DFT results

crystal, symmetry, case, functional, remark, result, experiment
La2Cu3ZnSn4, P-4m2, -0.75% biaxial strain in the (001) plane, PBEsol, -, V/N 21.1 A^3/atom, -
tetragonal Ga2Sc3N5, I-4m2, -, HSE06, -, calculated lowest direct band-gap energy E_dir 3.236 eV, -
tetragonal CrTaTi2, P4/mmm, -, MACE-MPA-0 (machine-learned potential), -, single-crystal elastic constant C44 36.54 GPa; Poisson's ratio νH in the Hill approximation 0.386; polycrystalline longitudinal elastic wave velocity vl 4.803 km/s; isotropic aggregate VS 2.072 km/s; elastic Debye temperature θD 278.8 K, -
Co2NiCu2Al5, Cm, -, SevenNet-l3i5 (machine-learned potential), -, Voigt–Reuss–Hill shear modulus 60.04 GPa; Hill-averaged Young's modulus 156.8 GPa; Poisson's ratio νH in the Hill approximation 0.306; polycrystalline longitudinal elastic wave velocity vl 6.296 km/s; isotropic aggregate VS 3.329 km/s; elastic Debye temperature θD 466.0 K, -
hexagonal AlGa2N2P, P63mc, -3% uniaxial strain along [1-100], rev-vdW-DF2, -, calculated Eg 0.00 eV, -
rhombohedral IrAgCuBr6, R3, -, LDA, doubtful: the smearing may have much effect on the result, spin polarisation of the electronic states near the Fermi level -18.66 %; maximum local spin moment 0.195 Bohr magnetons, -
LaBiIn2O6, P-6m2, -, SevenNet-l3i5 (machine-learned potential), -, ΔHf -1.94 eV per atom, -
rhombohedral In3Se4, R-3m, -, rev-vdW-DF2, -, calculated Eg 0.00 eV, "In3Se4 (phase not stated): optical gap = 0.55 eV (approximate, self-doped n-type)"
B19 PtTi, -, -, HSE06, -, calculated Eg 0.00 eV, -
trigonal ZnO, P3m1, -1.2% uniaxial strain along [11-20], LDA, -, mh* (harmonic average over directions) 0.470 mₑ, unstrained ZnO (P63mc): hole mass = 0.59 m_e (overall value)
tetragonal Cu2ScLuO2Se2, P4mm, -3% uniaxial strain along [110], r2SCAN, -, conduction-band effective mass 1.19 mₑ, -
monoclinic TiZrN2, C2, -4.5% biaxial strain in the (010) plane, HSE06, -, mean density of states in a window of roughly ±0.4 eV centred on EF 0.288 states/eV per atom, -
L12 Fe3Ge, -, spins up-up-down, AM05, -, magnetic moment per atom 0.55 μB per atom, "Fe3Ge (cubic L1_2 (ε1), Pm-3m): saturation moment per atom = 1.65 μB (0 K)"
monoclinic Al5NiRu4, C2/m, +1.5% uniaxial strain along [010], PET-MAD-S 1.6 (machine-learned potential), -, "energy relative to the unstrained structure 2.599 meV atom⁻¹; uniaxial stress (+ tensile, − compressive) 4.366 GPa", -
V2O, P-3m1, on the lattice of Ti2O, PBEsol+DMFT, -, max. long-lived d moment (PM state) 1.093 Bohr magnetons; largest unscreened (instantaneous) d-shell local moment 2.181 Bohr magnetons; QP mass enhancement 2.438, -
orthorhombic In4Al3N4P3, Imm2, -, PET-OMat-S (machine-learned potential), doubtful: it includes the strain energy of another functional's geometry, ΔHf -0.25 eV per atom, -
O3-CoNaO2, -, -1% uniaxial strain along [1-100], PBEsol, doubtful, average ε∞ 8.105; polarization-averaged long-wavelength refractive index 2.847, -
SrIn, P63/mmc, -, HSE06, -, elastic Debye temperature θD 174.2 K, -
rhombohedral Zr2BiKO6, R3, -, PET-MAD-S 1.6 (machine-learned potential), -, Voigt–Reuss–Hill shear modulus 65.08 GPa; Hill-averaged Young's modulus 161.3 GPa; single-crystal elastic constant C11 209.6 GPa; single-crystal elastic constant C12 78.55 GPa; single-crystal elastic constant C13 50.12 GPa; single-crystal elastic constant C33 164.8 GPa, -
orthorhombic AlTi5, Cmmm, -1.6% biaxial strain in the (001) plane, r2SCAN, -, V/N 16.6 A^3/atom, -
rhombohedral ZnS2C2O6F6, R-3, -, rev-vdW-DF2, -, ΔHf -1.51 eV per atom, -
orthorhombic NiPt5Fe6, Immm, +2% biaxial strain in the (100) plane, PBEsol, -, V/N 13.2 A^3/atom, -
trigonal Ti2TaSi2C5, P3m1, -, HSE06, -, calculated Eg 0.00 eV, -
trigonal Cu3Ni2, P-3m1, -, PBEsol, -, ΔHf 0.30 eV per atom, -
orthorhombic C2N2S, Pbca, +3% biaxial strain in the (100) plane, GW (G₀W₀@PBE), -, calculated Eg 6.96 eV, -
hexagonal Ta7YO19, P-6c2, +0.5% biaxial strain in the (0001) plane, PBEsol, -, lowest zone-centre optic mode frequency (negative when imaginary) 40.50 cm-1; average ε∞ 5.557; polarization-averaged long-wavelength refractive index 2.357; optical anisotropy Δn (ne − no) 0.071, -
inverse Heusler GaFeTi2, F-43m, +2.4% uniaxial strain along [111], PET-OMat-S (machine-learned potential), -, V/N 14.4 A^3/atom, -
orthorhombic AlZr3N, Cmcm, +1.6% biaxial strain in the (010) plane, SevenNet-0 (machine-learned potential), -, V/N 17.9 A^3/atom, -
triclinic AuPd3Lu, P1, P1 order with 39% unlike pairs, PET-OMAD-S (machine-learned potential), -, ΔHf -0.56 eV per atom, -
W2RuNi, P4/mmm, -, SCAN, -, ΔHf 0.01 eV per atom, -
orthorhombic Zr4Ta3Hf, Cmmm, -, HSE06, doubtful: it includes the strain energy of another functional's geometry, ΔHf 0.23 eV per atom, -
tetragonal Ga4Ta2Sc, I4/mmm, -, HSEsol, -, K0 146 GPa, -